Calculated properties

At the r²SCAN level, orthorhombic HfMnGe2 (Pbam) shows a ΔE for the lowest-energy site swap of two unlike atoms of 1.82 eV. At the r²SCAN level, calcium dissolved at low concentration in orthorhombic CoGe2 (Cmce) shows an enthalpy of solution of Ca of 0.16 eV, an enthalpy of dissolution per Ca atom at saturation of 1.84 eV and a change in crystal volume on incorporating a single calcium impurity of 10.9 Å3. According to RPBE, the hexagonal Hf2CBi (0001) surface (P6_3/mmc) has a DFT (RPBE) adsorption energy for N* of -2.44 eV. According to HSEsol, rhombohedral ScInSe2 (R-3m) has a computed Eg^dir of 1.43 eV, a crystal density of 5.36 g/cm³ and a decomposition energy (negative if stable) of 48 meV/atom. At the G0W0 from HSE06 level, tetragonal CuIn3Sb2Te2 (P-4m2) (start: HSE06) shows a lowest direct HSE06+G0W0 bandgap of 0.49 eV. At the r²SCAN level, the rhombohedral Pr2Ir3Al (11-26) surface (R-3m) shows an E_surf of 1.57 J/m^2. At the r²SCAN level, trigonal TiNb2C3 (P-3m1) shows a magnetic moment per atom of 0.00 μB/atom. At the r2SCAN+rVV10 level, orthorhombic Ta2PdSe5 (Cmcm) shows a crystal density of 7.78 g/cm³, a decomposition energy (negative if stable) of 27 meV/atom, an atomization energy per atom of 5.12 eV per atom and a total density of states (TDOS) at EF of 0.12 per eV per atom. According to r2SCAN+rVV10, a neutral silver vacancy defect in monoclinic LaAgTe2 (P2/m) (Ag-rich conditions) has an E_form of 0.85 eV. At the r²SCAN level, tetragonal BaMgPF (P4/nmm) shows a heat of formation of -2.31 eV per atom. According to r²SCAN, orthorhombic YThIr2 (Amm2) has a K0 of 132 GPa. At the r²SCAN level, an interstitial sodium atom in rhombohedral Sc2(CN2)3 (R-3c) (remark: may include the filling of a band) shows an E_bind (single Na interstitial) of 0.32 eV and a voltage for inserting one sodium atom of 0.32 V.